Relaxed structures from a DFT study of N2H4 adsorbed on hydroxylated β-Ga2O3(010), with 5.8 terminal OH and 5.8 bridging OH per nm²

They can include metastable forms and reference structures, such as a clean host or a free molecule. Learned potentials proposed many of the starting structures, and made any amorphous part.

A slab (Ga48H36N2O88), relaxed in r2SCAN+rVV10 with the first 64 atoms held:
174
Lattice="11.595 0 0 -2.9132 11.8541 0 0 0 29" pbc="T T F"
H 0.086 2.013 5
H 5.877 2.017 5.003
H 3.481 5.823 5.08
H 9.279 5.826 5.08
H 0.776 6.104 5.14
H 6.575 6.106 5.142
H 3.143 9.469 5.338
H 8.938 9.467 5.337
O 2.661 6.245 5.365
O 8.458 6.245 5.366
O -0.102 5.953 5.536
O 5.697 5.956 5.538
O 2.764 10.25 5.752
O 8.56 10.249 5.751
O -0.211 1.915 5.909
O 5.583 1.913 5.912
H -0.789 7.461 6.334
H 5.008 7.463 6.335
H 4.661 0.448 6.402
H 10.461 0.448 6.402
H -1.98 11.414 6.382
H 3.818 11.414 6.382
H 4.384 3.201 6.571
H 10.173 3.206 6.567
Ga 0.117 4.928 7.009
Ga 5.914 4.929 7.009
Ga 2.827 6.977 6.999
Ga 8.624 6.977 7
O 1.466 0.061 7.066
O 7.263 0.061 7.067
O -1.32 7.886 7.054
O 4.476 7.888 7.054
O 1.3 11.826 7.138
O 7.098 11.827 7.137
O 1.547 3.789 7.156
O 7.344 3.789 7.156
O 4.306 3.982 7.152
O 10.102 3.982 7.155
O 1.374 8.075 7.207
O 7.172 8.075 7.207
Ga 1.709 9.922 7.244
Ga 7.506 9.922 7.244
Ga 1.116 1.959 7.26
Ga 6.912 1.959 7.261
Ga 2.921 4.041 8.534
Ga 8.717 4.042 8.535
Ga 4.236 1.048 8.644
Ga 10.034 1.049 8.644
O 2.686 2.036 8.598
O 8.483 2.036 8.598
O 0.06 5.902 8.586
O 5.857 5.903 8.587
O 2.857 5.961 8.554
O 8.654 5.961 8.554
Ga -0.029 7.827 8.558
Ga 5.768 7.827 8.558
O 0.17 9.835 8.603
O 5.967 9.835 8.604
Ga -1.381 10.825 8.586
Ga 4.416 10.825 8.587
O 2.834 9.941 8.747
O 8.632 9.941 8.747
O 0.025 1.931 8.768
O 5.823 1.93 8.769
O -1.292 7.879 10.039
O 4.506 7.881 10.04
O 1.545 3.85 10.136
O 7.336 3.852 10.133
O 4.144 3.983 10.066
O 9.945 3.982 10.051
Ga -0.033 4.835 10.069
Ga 5.756 4.843 10.076
Ga 2.901 6.999 10.073
Ga 8.693 7.007 10.064
O 1.33 8.005 10.138
O 7.126 8.015 10.135
O 4.278 0.042 10.184
O 10.072 0.051 10.188
Ga 1.333 1.877 10.217
Ga 7.125 1.873 10.221
Ga 1.551 9.985 10.211
Ga 7.344 9.995 10.208
O -1.397 11.817 10.152
O 4.391 11.817 10.156
Ga 2.99 4.048 11.606
Ga 8.77 4.051 11.561
O 0.044 5.889 11.581
O 5.833 5.898 11.584
O 2.818 5.969 11.597
O 8.604 5.967 11.581
Ga -0.123 7.804 11.56
Ga 5.674 7.821 11.564
O 0.099 9.784 11.644
O 5.893 9.811 11.639
Ga 4.356 1.064 11.72
Ga 10.151 1.073 11.727
O 0.172 1.933 11.738
O 5.965 1.935 11.743
O 2.78 2.057 11.654
O 8.57 2.067 11.656
O 2.716 9.915 11.738
O 8.51 9.94 11.735
Ga -1.468 10.8 11.695
Ga 4.317 10.808 11.705
O 10.055 4.023 13.013
O -1.406 7.849 13.018
O 4.39 7.879 13.02
O 4.24 4.029 13.086
Ga 0.073 4.853 13.09
Ga 5.838 4.886 13.109
Ga 2.822 6.963 13.138
Ga 8.59 6.981 13.109
O 7.042 7.969 13.139
O 4.289 0 13.221
Ga 1.43 1.887 13.238
O 1.643 3.913 13.174
O 7.41 3.915 13.186
O 1.246 7.93 13.181
Ga 1.456 9.938 13.226
Ga 7.247 9.976 13.216
O -1.416 11.813 13.239
O 10.075 0.047 13.253
Ga 7.216 1.898 13.256
O 4.367 11.828 13.251
Ga 8.966 4.011 14.525
Ga -0.285 7.839 14.521
Ga 5.518 7.871 14.523
O 0.033 2.048 14.592
O 2.824 2.105 14.596
O 8.598 2.166 14.62
O 0.062 5.9 14.642
O 8.621 5.938 14.65
O 5.915 5.988 14.602
O 0.055 9.695 14.597
O 5.866 9.715 14.588
O 5.859 1.928 14.662
Ga 3.128 3.997 14.656
O 2.896 5.963 14.702
O 2.764 9.896 14.739
O 8.555 9.88 14.727
Ga 4.253 0.989 14.775
Ga 10.057 1.075 14.805
Ga -1.394 10.803 14.786
Ga 4.416 10.815 14.798
H 5.698 2.77 15.148
H -0.575 5.466 15.273
H 5.487 5.487 15.335
H 9.149 6.441 15.329
H 3.445 6.491 15.355
H 8.015 10.294 15.438
H 0.413 2.304 15.483
H 2.23 10.298 15.463
O 4.682 4.015 15.818
O 10.123 4.183 16.002
H 0.997 4.655 16.012
O -1.323 7.531 16.036
O 4.496 7.569 16.052
O 4.414 0.001 16.286
O 10.296 0.051 16.284
N 1.787 4.095 16.334
H -1.724 8.328 16.396
H 4.104 8.364 16.425
O 4.608 11.531 16.439
O -1.33 11.617 16.402
H 6.75 0.195 16.694
H 0.624 11.66 16.651
H 6.503 11.738 16.669
H -2.24 11.801 16.688
H 2.036 2.146 16.772
N 1.296 2.841 16.81
H 4.552 3.863 16.757
H 9.681 4.566 16.766
H 2.257 4.637 17.057
H 0.896 2.917 17.738

A slab (Ga48H36N2O88), relaxed in r2SCAN+rVV10 with the first 64 atoms held:
174
Lattice="11.595 0 0 -2.9132 11.8541 0 0 0 29" pbc="T T F"
H 0.086 2.013 5
H 5.877 2.017 5.003
H 3.481 5.823 5.08
H 9.279 5.826 5.08
H 0.776 6.104 5.14
H 6.575 6.106 5.142
H 3.143 9.469 5.338
H 8.938 9.467 5.337
O 2.661 6.245 5.365
O 8.458 6.245 5.366
O -0.102 5.953 5.536
O 5.697 5.956 5.538
O 2.764 10.25 5.752
O 8.56 10.249 5.751
O -0.211 1.915 5.909
O 5.583 1.913 5.912
H -0.789 7.461 6.334
H 5.008 7.463 6.335
H 4.661 0.448 6.402
H 10.461 0.448 6.402
H -1.98 11.414 6.382
H 3.818 11.414 6.382
H 4.384 3.201 6.571
H 10.173 3.206 6.567
Ga 0.117 4.928 7.009
Ga 5.914 4.929 7.009
Ga 2.827 6.977 6.999
Ga 8.624 6.977 7
O 1.466 0.061 7.066
O 7.263 0.061 7.067
O -1.32 7.886 7.054
O 4.476 7.888 7.054
O 1.3 11.826 7.138
O 7.098 11.827 7.137
O 1.547 3.789 7.156
O 7.344 3.789 7.156
O 4.306 3.982 7.152
O 10.102 3.982 7.155
O 1.374 8.075 7.207
O 7.172 8.075 7.207
Ga 1.709 9.922 7.244
Ga 7.506 9.922 7.244
Ga 1.116 1.959 7.26
Ga 6.912 1.959 7.261
Ga 2.921 4.041 8.534
Ga 8.717 4.042 8.535
Ga 4.236 1.048 8.644
Ga 10.034 1.049 8.644
O 2.686 2.036 8.598
O 8.483 2.036 8.598
O 0.06 5.902 8.586
O 5.857 5.903 8.587
O 2.857 5.961 8.554
O 8.654 5.961 8.554
Ga -0.029 7.827 8.558
Ga 5.768 7.827 8.558
O 0.17 9.835 8.603
O 5.967 9.835 8.604
Ga -1.381 10.825 8.586
Ga 4.416 10.825 8.587
O 2.834 9.941 8.747
O 8.632 9.941 8.747
O 0.025 1.931 8.768
O 5.823 1.93 8.769
O -1.289 7.877 10.041
O 4.503 7.883 10.039
O 1.541 3.852 10.135
O 7.341 3.853 10.136
O 4.149 3.98 10.054
O 9.941 3.989 10.067
Ga -0.039 4.844 10.08
Ga 5.764 4.837 10.071
Ga 2.898 7.002 10.068
Ga 8.698 7 10.073
O 1.329 8.01 10.139
O 7.127 8.008 10.135
O 4.397 11.82 10.148
O 4.275 0.05 10.188
O 10.077 0.043 10.183
Ga 1.326 1.875 10.222
Ga 7.13 1.88 10.214
Ga 1.544 9.992 10.208
Ga 7.351 9.986 10.21
O -1.405 11.819 10.156
O 8.578 2.058 11.642
Ga 2.979 4.044 11.57
Ga 8.789 4.056 11.608
O 0.038 5.892 11.594
O 5.835 5.898 11.578
O 2.817 5.96 11.587
O 8.607 5.976 11.6
Ga -0.123 7.815 11.567
Ga 5.674 7.811 11.56
O 0.095 9.809 11.64
O 5.897 9.789 11.641
Ga 4.351 1.066 11.73
Ga 10.156 1.066 11.719
O 0.169 1.939 11.746
O 5.966 1.931 11.741
O 2.774 2.064 11.66
O 2.708 9.937 11.736
O 8.515 9.919 11.737
Ga -1.479 10.812 11.707
Ga 4.326 10.794 11.681
O 4.281 3.998 13.027
O -1.402 7.883 13.02
O 4.384 7.859 13.016
O 10.019 4.028 13.091
Ga 0.028 4.874 13.122
Ga 5.873 4.876 13.093
Ga 2.794 6.973 13.115
Ga 8.617 6.981 13.136
O 1.248 7.963 13.149
O 10.095 0.005 13.221
Ga 7.244 1.891 13.209
O 1.618 3.915 13.19
O 7.422 3.903 13.164
O 7.038 7.948 13.174
Ga 7.252 9.946 13.225
Ga 1.444 9.97 13.217
O 4.388 11.811 13.215
O 4.281 0.044 13.26
Ga 1.42 1.905 13.264
O -1.43 11.833 13.255
Ga 3.182 4.016 14.534
Ga 5.503 7.847 14.521
Ga -0.279 7.86 14.53
O 8.614 2.089 14.577
O 2.822 2.168 14.621
O 5.883 5.933 14.631
O 0.107 5.97 14.619
O 0.067 9.711 14.583
O 5.842 9.704 14.613
O 5.927 1.938 14.715
O 0.065 1.953 14.674
Ga 8.885 4.005 14.673
O 2.834 5.927 14.655
O 8.69 5.983 14.689
O 2.756 9.883 14.748
O 8.554 9.894 14.734
Ga 10.06 1.006 14.772
Ga 4.259 1.064 14.82
Ga -1.387 10.806 14.796
Ga 4.395 10.811 14.76
H -0.119 2.788 15.17
H -0.341 5.478 15.349
H 5.316 5.477 15.305
H 3.375 6.43 15.331
H 6.473 1.51 15.408
H 9.23 6.497 15.356
H 2.202 10.32 15.439
H 8.021 10.301 15.458
O 10.413 4.01 15.836
H 6.532 3.819 15.958
O 4.376 4.156 15.987
O 4.444 7.531 16.023
O -1.293 7.578 16.059
O 4.459 0.004 16.284
N 7.494 4.008 16.259
H 3.973 8.31 16.331
O 4.374 11.838 16.277
O 7.304 11.839 16.264
O -1.199 11.522 16.436
H -1.653 8.376 16.457
H 0.941 0.18 16.701
H 7.508 4.942 16.656
H 0.657 11.702 16.657
H 3.512 11.731 16.713
H 6.437 11.679 16.66
H 8.057 2.188 16.797
H 10.158 3.839 16.75
H 3.96 4.484 16.79
N 7.919 3.077 17.277
H 7.154 2.937 17.932
